Computed values

According to ωB97M-V//PBE0-D3(BJ), the gas-phase reaction Ga(NH2)(NMe2)2 → Ga(NMe2)2 + NH2 (remark: not checked against measurements) has a bond dissociation enthalpy at 298 K of 370.2 kJ/mol, a Gibbs energy of reaction at 298 K and 1 bar of 322 kJ/mol, a Gibbs energy of reaction at 500 K and 1 bar of 289 kJ/mol and a Gibbs energy of reaction at 700 K and 1 bar of 257 kJ/mol.